F on O's site in amorphous In-Zn oxide (In:Zn = 1:5) was studied in r2SCAN (remark: a learned potential made the glass; not checked against measurements; some of its traps are shallow in r2SCAN, and may ionise in a larger cell), where its SD of the (+1/-1) CTL over sites equals 0.22 eV.
an O vacancy holding two H in amorphous In-Ga oxide (In:Ga = 3:1) was studied in r2SCAN (remark: a learned potential made the glass; not checked against measurements; the RPA puts such levels lower in energy), where its SD of the (+2/0) CTL over sites equals 0.16 eV and its std. dev. of ε(+2/0) across sites, each charge state taken after any hop to lower energy equals 0.14 eV.
interstitial H in amorphous In-Ga-Zn-O with an In:Ga:Zn atomic ratio of 2:2:1 was studied in HISS (remark: a learned potential made the glass; not checked against measurements; some of its traps are shallow in r2SCAN, and may ionise in a larger cell), where its SD of the (+1/-1) CTL over sites equals 0.25 eV and its std. dev. of ε(+1/-1) across sites, each charge state taken after any hop to lower energy equals 0.25 eV.
the nitrogen-on-oxygen substitutional defect in amorphous indium-gallium-zinc oxide (In:Ga:Zn molar ratio of 1:3:2) was studied in HSE06 (relaxed in HSE06) (remark: a learned potential made the glass; not checked against measurements, and a related check on crystals missed), where its SD of the (+1/-1) CTL over sites equals 0.19 eV, its SD of the (+1/0) CTL over sites equals 0.45 eV, its SD of the (0/-1) CTL over sites equals 0.29 eV, its σ[ε(+1/-1) − EV] over sites equals 0.16 eV, its σ[ε(+1/0) − EV] over sites equals 0.44 eV and its σ[ε(0/-1) − EV] over sites equals 0.31 eV.
Within r2SCAN, N occupying the oxygen site in a-InGaZnO4 cooled from the melt at 270 K/ps (remark: a learned potential made the glass; not checked against measurements, and a related check on crystals missed; a single hole may be bound too weakly) is found to have a SD of the (+1/0) CTL over sites of 0.39 eV, a SD of the (0/-1) CTL over sites of 0.35 eV, a σ[ε(+1/0) − EV] over sites of 0.39 eV and a σ[ε(0/-1) − EV] over sites of 0.34 eV.
interstitial H in amorphous In-Ga-Zn oxide (In:Ga:Zn = 3:1:1) was studied in DD-PBE0 (remark: a learned potential made the glass; not checked against measurements; some of its traps are shallow in r2SCAN, and may ionise in a larger cell), where its SD of the (+1/-1) CTL over sites equals 0.20 eV and its std. dev. of ε(+1/-1) across sites, each charge state taken after any hop to lower energy equals 0.21 eV.
Within r2SCAN, an O vacancy holding two H in amorphous In-Zn oxide (In:Zn = 1:3) (remark: a learned potential made the glass; not checked against measurements; the RPA puts such levels lower in energy) is found to have a SD of the (+2/0) CTL over sites of 0.20 eV and a std. dev. of ε(+2/0) across sites, each charge state taken after any hop to lower energy of 0.12 eV.
Within r2SCAN, interstitial O in amorphous In-Ga-Zn oxide (In:Ga:Zn = 2:3:1) (remark: a learned potential made the glass; not checked against measurements, and a related check on crystals missed) is found to have a SD of the (0/-2) CTL over sites of 0.23 eV and a σ[ε(0/-2) − EV] over sites of 0.25 eV.
N_O in a-In2O3 was studied in HSE06 (remark: a learned potential made the glass; not checked against measurements, and a related check on crystals missed), where its SD of the (+1/-1) CTL over sites equals 0.23 eV and its σ[ε(+1/-1) − EV] over sites equals 0.27 eV.
Within HISS, a-In-Zn-O (In:Zn = 1:2) containing an H_i defect (remark: a learned potential made the glass; not checked against measurements; some of its traps are shallow in r2SCAN, and may ionise in a larger cell) is found to have a SD of the (+1/-1) CTL over sites of 0.22 eV, a std. dev. of ε(+1/-1) across sites, each charge state taken after any hop to lower energy of 0.22 eV and a σ[ε(+1/-1)] over sites (q = -1: hydride only) of 0.20 eV.
Within r2SCAN, interstitial H in amorphous In-Ga-Zn-O with an In:Ga:Zn atomic ratio of 1:2:1 (remark: a learned potential made the glass; not checked against measurements; the RPA puts such levels lower in energy; some of its traps are shallow in r2SCAN, and may ionise in a larger cell) is found to have a SD of the (+1/-1) CTL over sites of 0.23 eV and a std. dev. of ε(+1/-1) across sites, each charge state taken after any hop to lower energy of 0.23 eV.
interstitial H in amorphous In-Ga-Zn-O with an In:Ga:Zn atomic ratio of 1:4:1 was studied in HSE06 (remark: a learned potential made the glass; not checked against measurements; the RPA puts such levels lower in energy), where its σ[ε(+1/-1)] over sites (q = -1: hydride only) equals 0.26 eV.
Within HSE06, oxygen vacancy in amorphous indium–gallium–zinc oxide (In:Ga:Zn atomic ratio 1:3:6) (remark: a learned potential made the glass; not checked against measurements; the RPA puts such levels lower in energy; some of its traps are shallow in r2SCAN, and may ionise in a larger cell) is found to have a SD of the (+2/0) CTL over sites of 0.33 eV, a std. dev. of ε(+2/0) across sites, each charge state taken after any hop to lower energy of 0.31 eV and a σ of ε(+2/0) over sites, both charges on the same site of 0.31 eV.
a-Ga-Zn-O (Ga:Zn = 1:2) containing an H_i defect was studied in HSE06 (remark: a learned potential made the glass; not checked against measurements; the RPA puts such levels lower in energy), where its σ[ε(+1/-1)] over sites (q = -1: hydride only) equals 0.16 eV.
Within HSE06 (relaxed in HSE06), interstitial H in amorphous In-Ga oxide (In:Ga = 1:5) (remark: a learned potential made the glass; not checked against measurements; the RPA puts such levels lower in energy; some of its traps are shallow in r2SCAN, and may ionise in a larger cell) is found to have a SD of the (+1/-1) CTL over sites of 0.23 eV and a std. dev. of ε(+1/-1) across sites, each charge state taken after any hop to lower energy of 0.25 eV.
Within r2SCAN, interstitial O in amorphous In-Ga-Zn-O with an In:Ga:Zn atomic ratio of 1:1:2 (remark: a learned potential made the glass; not checked against measurements, and a related check on crystals missed) is found to have a SD of the (0/-2) CTL over sites of 0.23 eV and a σ[ε(0/-2) − EV] over sites of 0.24 eV.